DFT results

elementary step HfBr4* + H* → HfBr3* + HBr* on Hf/N-terminated HfN(100) by harmonic transition-state theory on RPBE//rev-vdW-DF2 (remark: freeing the products takes more than this barrier; a reactant or product has no intact minimum) => log₁₀(k1/s⁻¹), forward step, per site with θ = 1 for each adsorbed reactant, T = 200 °C -20.8, log₁₀(k1/s⁻¹), forward step, per site with θ = 1 for each adsorbed reactant, T = 300 °C -14.7, log₁₀(k1/s⁻¹), forward step, per site with θ = 1 for each adsorbed reactant, T = 400 °C -10.5
the reaction SiH2I2* → SiHI2* + H* on Si-terminated NiSi2(111) precovered with 15.6 Ni per nm², 1.15 nm² cell by harmonic transition-state theory on RPBE//rev-vdW-DF2 (remark: an adsorbed state may be short-lived; it may split as it lands) => log10(k1/s⁻¹), forward step, T = 200 °C 12.4, log10(k1/s⁻¹), forward step, T = 300 °C 12.5, log10(k1/s⁻¹), forward step, T = 400 °C 12.6
reaction Ni(CH2CHCH2)(Cp)* → Ni(CH2CHCH)(Cp)* + H* on Al/Ni-terminated NiAl(110) precovered with 2.1 CH3CH(CH2)CH3 per nm², 0.94 nm² cell by harmonic transition-state theory on r2SCAN+rVV10//rev-vdW-DF2 (remark: the same calculation in rev-vdW-DF2 missed its lab check on clean surfaces' barriers; may be too fast, as any rise to the separated fragments isn't counted) => log10(k1/s⁻¹), forward step, T = 200 °C 3.4, log10(k1/s⁻¹), forward step, T = 300 °C 5.0, log10(k1/s⁻¹), forward step, T = 400 °C 6.1, base-10 logarithm of the reaction probability per incident gas molecule at 300 °C, if not blocked by the layer -5.1
the reaction Al(CH3)2ClF* → Al(CH3)2F* + Cl* on Al-terminated D023-ZrAl3(110) by harmonic transition-state theory on optB88-vdW//rev-vdW-DF2 (remark: the same calculation in rev-vdW-DF2 missed its lab check on barriers; the barrier may be too low, as DFT didn't follow the whole path) => log10(k1/s⁻¹), forward step, T = 200 °C 6.6, log10(k1/s⁻¹), forward step, T = 300 °C 7.6, log10(k1/s⁻¹), forward step, T = 400 °C 8.3, common logarithm of the rate constant of the back reaction in s⁻¹ per site, at 300 °C and unit coverages 8.5
elementary step *SiClI2 → *SiClI + *I over Sc/Si-terminated ScSi(010) (lattice parameters ordered c < a < b) by harmonic transition-state theory on rev-vdW-DF2 (remark: this method missed its lab check on barriers; further bonds break past the saddle) => log10(k1/s⁻¹), forward step, T = 200 °C 12.0, log10(k1/s⁻¹), forward step, T = 300 °C 12.0, log10(k1/s⁻¹), forward step, T = 400 °C 12.1, common logarithm of the rate constant of the back reaction in s⁻¹ per site, at 300 °C and unit coverages 3.3
CHNH* dissociation to CNH* + H* at the (111) surface of platinum by harmonic transition-state theory on RPBE//rev-vdW-DF2 => log10(k1/s⁻¹), forward step, T = 200 °C 3.0, log10(k1/s⁻¹), forward step, T = 300 °C 4.8, log10(k1/s⁻¹), forward step, T = 400 °C 6.0, common logarithm of the rate constant of the back reaction in s⁻¹ per site, at 300 °C and unit coverages 1.9
reaction Rh(EtCp)* → Rh(cyclo[C(CHCH3)CHCHCHCH])* + H* on Rh(100) by harmonic transition-state theory on r2SCAN+rVV10//rev-vdW-DF2 (remark: the same calculation in rev-vdW-DF2 missed its lab check on barriers) => log10(k1/s⁻¹), forward step, T = 200 °C 5.6, log10(k1/s⁻¹), forward step, T = 300 °C 6.9, log10(k1/s⁻¹), forward step, T = 400 °C 7.8
dissociation of AlH(N(CH3)2)* into Al(N(CH3)2)* and H* on Al/Ru-terminated RuAl(110) by harmonic transition-state theory on rev-vdW-DF2 (remark: this method missed its lab check on barriers) => log10(k1/s⁻¹), forward step, T = 200 °C 11.9, log10(k1/s⁻¹), forward step, T = 300 °C 12.2, log10(k1/s⁻¹), forward step, T = 400 °C 12.4
surface reaction O2(a) → 2 O(a) on iridium (111) precovered with 2.5 Me-amd per square nanometre, 1.61 nm² cell, Me-amd: N,N'-dimethylacetamidinate by harmonic transition-state theory on RPBE//rev-vdW-DF2 (remark: an adsorbed state may be short-lived) => log10(k1/s⁻¹), forward step, T = 200 °C 12.3, log10(k1/s⁻¹), forward step, T = 300 °C 12.4, log10(k1/s⁻¹), forward step, T = 400 °C 12.5
reaction Al(CH3)(Cp)* → Al(CH3)* + (Cp)* on Al/Cu-terminated θ-CuAl2(101) by harmonic transition-state theory on r2SCAN+rVV10//rev-vdW-DF2 (remark: the same calculation in rev-vdW-DF2 missed its lab check on barriers) => log10(k1/s⁻¹), forward step, T = 200 °C 9.8, log10(k1/s⁻¹), forward step, T = 300 °C 10.3, log10(k1/s⁻¹), forward step, T = 400 °C 10.6, common logarithm of the rate constant of the back reaction in s⁻¹ per site, at 300 °C and unit coverages 8.9
reaction AlI3* → AlI2* + I* on Al-terminated Al3Ti(110) precovered with 8.6 CH3 per nm², 1.4 nm² cell by harmonic transition-state theory on RPBE//rev-vdW-DF2 (remark: the layer has a lower arrangement that the search missed; the layer is metastable; only an estimate, as no saddle converged; may be too fast, as any rise to the separated fragments isn't counted; the reactant is unbound in this method, so this means little) => log10(k1/s⁻¹), forward step, T = 200 °C -32.0, log10(k1/s⁻¹), forward step, T = 300 °C -24.2, log10(k1/s⁻¹), forward step, T = 400 °C -18.7
the reaction Al(Me-amd)(C2H5)* → Al(C2H5)* + Me-amd* on Al-terminated Ni2Al3(10-11), Me-amd: N,N'-dimethylacetamidinate by harmonic transition-state theory on RPBE//rev-vdW-DF2 (remark: DFT didn't follow the whole path) => log10(k1/s⁻¹), forward step, T = 200 °C 4.5, log10(k1/s⁻¹), forward step, T = 300 °C 6.1, log10(k1/s⁻¹), forward step, T = 400 °C 7.2, common logarithm of the rate constant of the back reaction in s⁻¹ per site, at 300 °C and unit coverages 0.2
reaction Al(C2H5)(Cp)* → Al(C2H5)* + (Cp)* on Al/Rh-terminated RhAl(110) by harmonic transition-state theory on optB88-vdW//rev-vdW-DF2 (remark: the same calculation in rev-vdW-DF2 missed its lab check on barriers; an adsorbate's ring lies on the surface, and has nearly left its metal) => log10(k1/s⁻¹), forward step, T = 200 °C 11.1, log10(k1/s⁻¹), forward step, T = 300 °C 11.5, log10(k1/s⁻¹), forward step, T = 400 °C 11.8
the reaction Ta(NH3)Cp2* → TaCp2* + NH3* on N-terminated ε-TaN(10-11) by harmonic transition-state theory on rev-vdW-DF2 (remark: this method missed its lab check on barriers) => log10(k1/s⁻¹), forward step, T = 200 °C 6.2, log10(k1/s⁻¹), forward step, T = 300 °C 7.6, log10(k1/s⁻¹), forward step, T = 400 °C 8.7, common logarithm of the rate constant of the back reaction in s⁻¹ per site, at 300 °C and unit coverages -2.2
reaction Ru(acac)2(CO)2* → Ru(acac)2(CO)* + CO* on Ru(0001) precovered with 3.8 NH per nm², 1.59 nm² cell, acac: acetylacetonate by harmonic transition-state theory on rev-vdW-DF2 (remark: this method missed its lab check on clean surfaces' barriers; may be too fast, as any rise to the separated fragments isn't counted) => log10(k1/s⁻¹), forward step, T = 200 °C 11.3, log10(k1/s⁻¹), forward step, T = 300 °C 11.6, log10(k1/s⁻¹), forward step, T = 400 °C 11.8
the reaction Hf(N(CH3)2)2(Cp)* → Hf(N(CH3)2)2* + (Cp)* on Si-terminated HfSi(210) (axes b < c < a) by harmonic transition-state theory on optB88-vdW//rev-vdW-DF2 (remark: the same calculation in rev-vdW-DF2 missed its lab check on barriers; DFT didn't follow the whole path) => log10(k1/s⁻¹), forward step, T = 200 °C 0.2, log10(k1/s⁻¹), forward step, T = 300 °C 2.7, log10(k1/s⁻¹), forward step, T = 400 °C 4.5, common logarithm of the rate constant of the back reaction in s⁻¹ per site, at 300 °C and unit coverages 8.1